Calculated properties

monoclinic Ca2Se4SrY in P2/m, point defect V_Y (q = 0), 32-atom cell, μ_i = μ_i(pure element) by rSCAN (remark: doubtful: it includes the strain energy of another functional's geometry) → formation energy E_f 1.11 eV